Compound; Space group; System; Functional; Remark; Result
w-AlN; -; indium substituting for aluminum (In_Al), ground-state configuration in each charge state; HSE06; not checked against measurements; "ΔE_f (q = 0) at a hydrostatic volume change ΔV/V_0 = -1.5% 177 meV; ΔE_f (q = 0) at a hydrostatic volume change ΔV/V_0 = +1.5% -172 meV; change in defect formation energy at -2% biaxial strain in the (001) plane for charge state 0 329 meV; change in defect formation energy at +2% biaxial strain in the (001) plane for charge state 0 -321 meV; formation energy relative to the unstrained crystal at -1% strain under [100] uniaxial stress, defect charge 0 58 meV; formation energy relative to the unstrained crystal at +1% strain under [100] uniaxial stress, defect charge 0 -59 meV"
wurtzite GaN; P63mc; oxygen substituting for nitrogen neighboring interstitial fluorine (O_N–F_i), ground-state configuration in each charge state; HSE06; not checked against measurements; "ΔE_f (q = 0) at a hydrostatic volume change ΔV/V_0 = -1.5% 166 meV; ΔE_f (q = 0) at a hydrostatic volume change ΔV/V_0 = +1.5% -163 meV; change in defect formation energy at -2% biaxial strain in the (001) plane for charge state 0 159 meV; formation energy relative to the unstrained crystal at -1% strain under [100] uniaxial stress, defect charge 0 28 meV; formation energy relative to the unstrained crystal at +1% strain under [100] uniaxial stress, defect charge 0 -29 meV"
4H-CSi; -; interstitial hydrogen (H_i), ground-state configuration in each charge state; HSE06; not checked against measurements; "change in defect formation energy at -1.5% volumetric strain under hydrostatic deformation, charge state -1, Fermi level at the VBM 57 meV; change in defect formation energy at +1.5% volumetric strain under hydrostatic deformation, charge state -1, Fermi level at the VBM -57 meV; change in defect formation energy at -2% biaxial strain in the (001) plane for charge state -1, with the Fermi level at the VBM 33 meV; change in defect formation energy at +2% biaxial strain in the (001) plane for charge state -1, with the Fermi level at the VBM -234 meV; ΔE_form (-1% strain, uniaxial stress ∥ [100], q = -1, E_F at VBM, most stable orientation) -45 meV; ΔE_form (+1% strain, uniaxial stress ∥ [100], q = -1, E_F at VBM, most stable orientation) -62 meV"
diamond (C); -; substitutional oxygen neighboring the carbon self-interstitial (O_C–C_i), ground-state configuration in each charge state; HSE06; -; "ΔE_f (q = 0) at a hydrostatic volume change ΔV/V_0 = -1.5% 429 meV; ΔE_f (q = 0) at a hydrostatic volume change ΔV/V_0 = +1.5% -418 meV; strain-induced change in formation energy of the defect in charge state 0, most favourable orientation, (001) biaxial strain of -2% 1025 meV; strain-induced change in formation energy of the defect in charge state 0, most favourable orientation, (001) biaxial strain of +2% -965 meV; change in defect formation energy at -1% strain under uniaxial stress along [110] for charge state 0, most favorable orientation 39 meV; change in defect formation energy at +1% strain under uniaxial stress along [110] for charge state 0, most favorable orientation -445 meV"
alpha-quartz O2Si; -; phosphorus substituting for silicon neighboring an oxygen vacancy defect (P_Si–Vac_O), ground-state configuration in each charge state; HSE06; "the supercell may bias an open shell's anisotropy; not checked against measurements"; "ΔE_f (q = 0) at a hydrostatic volume change ΔV/V_0 = -1.5% -26 meV; ΔE_f (q = 0) at a hydrostatic volume change ΔV/V_0 = +1.5% 22 meV; change in defect formation energy at -2% biaxial strain in the (001) plane for charge state 0 -126 meV; change in defect formation energy at -1% strain under uniaxial stress along [100] for charge state 0, most favorable orientation -46 meV; change in defect formation energy at +1% strain under uniaxial stress along [100] for charge state 0, most favorable orientation 11 meV"
ferroelectric orthorhombic HfO2; -; oxygen self-interstitial (O_i), ground-state configuration in each charge state; HSE06; not checked against measurements; "change in defect formation energy at -1.5% volumetric strain under hydrostatic deformation, charge state -2, Fermi level at the VBM 158 meV; change in defect formation energy at +1.5% volumetric strain under hydrostatic deformation, charge state -2, Fermi level at the VBM -159 meV; change in defect formation energy at -2% biaxial strain in the (001) plane for charge state -2, with the Fermi level at the VBM -67 meV; change in defect formation energy at +2% biaxial strain in the (001) plane for charge state -2, with the Fermi level at the VBM -113 meV; change in defect formation energy at -1% strain under uniaxial stress along [100], charge state -2, Fermi level at the VBM -34 meV; change in defect formation energy at +1% strain under uniaxial stress along [100], charge state -2, Fermi level at the VBM 17 meV"
Si-I; -; substitutional zinc neighboring interstitial copper (Zn_Si–Cu_i), ground-state configuration in each charge state; HSE06; -; "ΔE_f (q = 0) at a hydrostatic volume change ΔV/V_0 = -1.5% 78 meV; ΔE_f (q = 0) at a hydrostatic volume change ΔV/V_0 = +1.5% -78 meV; strain-induced change in formation energy of the defect in charge state 0, most favourable orientation, (001) biaxial strain of -2% 41 meV; strain-induced change in formation energy of the defect in charge state 0, most favourable orientation, (001) biaxial strain of +2% -203 meV; change in defect formation energy at -1% strain under uniaxial stress along [110] for charge state 0, most favorable orientation -32 meV; change in defect formation energy at +1% strain under uniaxial stress along [110] for charge state 0, most favorable orientation -62 meV"
monoclinic GaInO4Zn; P2/m; lithium substituting for zinc neighboring tin substituting for indium (Li_Zn–Sn_In), cations ordered, energetically most favourable configuration at each charge; HSE06; not checked against measurements; "ΔE_f (q = 0) at a hydrostatic volume change ΔV/V_0 = -1.5% -72 meV; ΔE_f (q = 0) at a hydrostatic volume change ΔV/V_0 = +1.5% 60 meV; change in defect formation energy at -2% biaxial strain in the (001) plane for charge state 0 -104 meV; change in defect formation energy at +2% biaxial strain in the (001) plane for charge state 0 115 meV; formation energy relative to the unstrained crystal at -1% strain under [100] uniaxial stress, defect charge 0 -15 meV; formation energy relative to the unstrained crystal at +1% strain under [100] uniaxial stress, defect charge 0 16 meV"
beta-N4Si3; P63/m; platinum substituting for silicon (Pt_Si), ground-state configuration in each charge state; HSE06; not checked against measurements; "ΔE_f (q = 0) at a hydrostatic volume change ΔV/V_0 = -1.5% 133 meV; ΔE_f (q = 0) at a hydrostatic volume change ΔV/V_0 = +1.5% -138 meV; change in defect formation energy at -2% biaxial strain in the (001) plane for charge state 0 295 meV; change in defect formation energy at +2% biaxial strain in the (001) plane for charge state 0 -372 meV; change in defect formation energy at -1% strain under uniaxial stress along [100] for charge state 0, most favorable orientation -64 meV; change in defect formation energy at +1% strain under uniaxial stress along [100] for charge state 0, most favorable orientation -231 meV"
fluorite-type CoSi2; Fm-3m; lithium substituting for cobalt (Li_Co); GGA-PBEsol; not checked against measurements; "hydrostatic strain-induced shift in formation energy at ΔV/V = -1.5% 57 meV; hydrostatic strain-induced shift in formation energy at ΔV/V = +1.5% -67 meV; formation energy relative to the unstrained crystal at -2% biaxial strain in the (001) plane 39 meV; formation energy relative to the unstrained crystal at +2% biaxial strain in the (001) plane -106 meV; change in defect formation energy at -1% strain under uniaxial stress along [100] 8 meV; change in defect formation energy at +1% strain under uniaxial stress along [100] -12 meV"
rutile O2Sn; P42/mnm; magnesium substituting for tin (Mg_Sn), ground-state configuration in each charge state; HSE06; "the supercell may bias an open shell's anisotropy; not checked against measurements"; "change in defect formation energy at -1.5% volumetric strain under hydrostatic deformation, charge state -1, Fermi level at the VBM 35 meV; change in defect formation energy at +1.5% volumetric strain under hydrostatic deformation, charge state -1, Fermi level at the VBM -45 meV; change in defect formation energy at -2% biaxial strain in the (001) plane for charge state -1, with the Fermi level at the VBM 100 meV; change in defect formation energy at +2% biaxial strain in the (001) plane for charge state -1, with the Fermi level at the VBM -130 meV; change in defect formation energy at -1% strain under uniaxial stress along [100], charge state -1, Fermi level at the VBM 12 meV; change in defect formation energy at +1% strain under uniaxial stress along [100], charge state -1, Fermi level at the VBM -11 meV"
alpha-Al2O3; -; carbon substituting for aluminum neighboring an oxygen vacancy defect (C_Al–Vac_O), ground-state configuration in each charge state; HSE06; not checked against measurements; "change in defect formation energy at -1.5% volumetric strain under hydrostatic deformation, charge state +1, Fermi level at the VBM 26 meV; change in defect formation energy at +1.5% volumetric strain under hydrostatic deformation, charge state +1, Fermi level at the VBM -42 meV; change in defect formation energy at -2% biaxial strain in the (001) plane for charge state +1, with the Fermi level at the VBM -178 meV; change in defect formation energy at +2% biaxial strain in the (001) plane for charge state +1, with the Fermi level at the VBM 239 meV; ΔE_form (-1% strain, uniaxial stress ∥ [100], q = +1, E_F at VBM, most stable orientation) -38 meV; ΔE_form (+1% strain, uniaxial stress ∥ [100], q = +1, E_F at VBM, most stable orientation) 31 meV"